formula & space group & case & theory & remark & result \\
\hline
P-Cu$_2$WS$_4$ & - & +3% (001) biaxial strain & PBE+D3(BJ) & - & atomic volume 21.8 Å³/atom \\
AlBAs$_2$ & - & sheet & HSE06@PBE & - & calculated energy band gap 2.20 eV \\
Sn2SSe & R-3m & at 0.5 GPa & PBEsol & - & atomic volume 24.7 Å³/atom \\
cubic Ti$_2$GaS$_4$ & Fd$\bar{3}$m & at a pressure of 9 GPa & GFN1-xTB (tight binding) & - & DOS within ~0.4 eV of E$_F$ 1.730 states/eV per atom \\
orthorhombic W$_2$ReO$_9$ & Cmmm & - & PBEsol & - & calculated density 6.460 g/cc; mean nearest-neighbor separation 1.892 Å; a-axis length 7.413 Å; cell parameter along the b axis 12.76 Å; unit cell dimension c 3.793 Å; mean Re-site bond distance (CN = 6) 1.886 Å \\
rhombohedral Ti$_2$Zr$_2$MoC$_5$ & R3m & - & PBEsol & - & DOS within ~0.2 eV of E$_F$ 0.260 states/eV per atom \\
trigonal TiMo$_3$Al$_2$C$_2$ & P3m1 & - & LDA & - & formation energy per atom -0.40 eV atom⁻¹ \\
cubic MgNiCr$_4$O$_8$ & F$\bar{4}$3m & +3.6% (111) biaxial strain & PBEsol & doubtful: a reported test of magnetic order or of stability may not show what is said of it & net magnetic moment μ 0.93 Bohr magnetons per atom \\
Si5Ge3 & P-43m & -2.25% uniaxial strain along [110] & PBEsol & - & calculated density 3.572 g/cc; mean nearest-neighbor separation 2.365 Å; shortest center-to-vertex distance in the Ge coordination polyhedron 2.384 Å; maximum distance from Ge to its first-shell neighbors 2.400 Å; mean strain normal to the load axis 0.474 % \\
Hg2Zn2S3Se & P3m1 & - & r2SCANh & - & calculated E$_g$ (direct) 0.702 eV \\
monoclinic Ni$_4$Hg$_3$Sn$_3$ & P2/m & (001) plane strained biaxially by +1.5%, remaining dimensions unchanged & PBE & - & DOS within ~0.2 eV of E$_F$ 0.529 states/eV per atom; strain energy per atom 4.801 meV per atom; mean in-plane stress (negative in compression) 2.789 GPa \\
trigonal Li$_2$AgHF$_2$ & P$\bar{3}$m1 & +3% (0001) biaxial strain & WC & - & strain energy per atom 5.943 meV per atom; mean in-plane stress (negative in compression) 2.944 GPa \\
rhombohedral AgGaSeTe & R3m & - & PBE+D3(BJ) & - & DOS within ~0.2 eV of E$_F$ 0.634 states/eV per atom; ⟨v$_F$⟩ 4.943 10⁵ m/s \\
trigonal ordered Mg$_{0.5}$Cd$_{0.5}$ & P3m1 & +3% (0001) biaxial strain & PBE & - & a-axis length 3.321 Å; unit cell dimension c 14.46 Å; calculated density 4.929 g/cc; mean nearest-neighbor separation 3.056 Å; shortest center-to-vertex distance in the Mg coordination polyhedron 3.052 Å; maximum distance from Mg to its first-shell neighbors 3.321 Å \\
orthorhombic Cs$_2$PdAs$_2$ & Cmcm & - & PBE & - & formation energy per atom -0.53 eV atom⁻¹ \\
orthorhombic Pb$_2$AsNbO$_6$ & Amm2 & - & PBE & - & calculated energy band gap 1.73 eV \\